DFT (PBE) run on AlCl3 (aluminum chloride), ultrathin sheet finished: electron affinity = 2.47 eV
r2SCAN+D3(BJ) run on ScAsSe2Te, ultrathin sheet, constrained to the ScSbSe2Te lattice (remark: doubtful) finished: electron affinity = 4.64 eV
DFT (PBEsol) run on Pt3SeS5, ultrathin sheet, ε_biax = +1.5% in plane (remark: doubtful) finished: electron affinity = 4.74 eV
DFT (PBEsol) run on BiSbTe3, sheet, +0.8% biaxial strain in its plane finished: electron affinity = 4.50 eV
r2SCAN meta-GGA run on MoTe2 (molybdenum ditelluride), ultrathin sheet, uniaxial strain of -0.8% in the sheet plane, transverse to the shortest primitive vector finished: electron affinity = 3.90 eV
optB88-vdW run on InOCl (indium oxychloride), ultrathin sheet finished: electron affinity = 5.48 eV
DFT (PBEsol) run on HfO2 (hafnium oxide), ultrathin sheet, ε_biax = -1.2% in plane finished: electron affinity = 3.29 eV
HSE06@PBE run on InS, sheet, +4.5% uniaxial strain along a shortest lattice vector, other dimensions held finished: electron affinity = 4.45 eV
HSE06 hybrid DFT run on PbO (lead(II) oxide), ultrathin sheet, uniaxial strain ε_xx = +2%, x ∥ shortest lattice vector finished: electron affinity = 1.73 eV
PBE+D3(BJ) run on Sn2SO, ultrathin sheet, ε_biax = -2% in plane (remark: doubtful) finished: electron affinity = 3.48 eV
DFT (PBE) run on HfNBr (hafnium nitride bromide), ultrathin sheet, ε_biax = +3% in plane finished: electron affinity = 4.39 eV
DFT (PBE) run on SnMgO2, ultrathin sheet, ε_biax = +1% in plane finished: electron affinity = 2.76 eV
r2SCAN meta-GGA run on CrOI, ultrathin sheet (remark: not the ground state) finished: electron affinity = 4.40 eV
HSE06@PBE run on SnSe (tin selenide), ultrathin sheet, ε_biax = -1% in plane finished: electron affinity = 3.13 eV
HSE06 hybrid DFT run on CrOCl (chromium(III) oxychloride), ultrathin sheet, ε_biax = +1.6% in plane finished: electron affinity = 4.38 eV
DFT-LDA run on InTe (indium monotelluride), ultrathin sheet finished: electron affinity = 4.45 eV
HSE06@PBE run on Al5InTe3Se3, sheet (remark: doubtful) finished: electron affinity = 3.35 eV
DFT (PBE) run on GeSb2Te4 (GST124), ultrathin sheet, ε_biax = +2% in plane (remark: doubtful) finished: electron affinity = 4.55 eV
DFT (PBEsol) run on WMoSe4, ultrathin sheet finished: electron affinity = 3.79 eV
DFT (PBE) run on GeSSe, ultrathin sheet, constrained to the SnSSe lattice (remark: doubtful) finished: electron affinity = 6.30 eV
revPBE run on WMoS4, ultrathin sheet finished: electron affinity = 3.88 eV
MS2 run on GaS (gallium(II) sulfide), ultrathin sheet finished: electron affinity = 3.76 eV
r2SCAN+SOC run on TiSeTe, ultrathin sheet (remark: doubtful) finished: electron affinity = 5.25 eV
DFT (PBEsol) run on GeSe (germanium selenide), ultrathin sheet, ε_biax = +1.5% in plane finished: electron affinity = 3.54 eV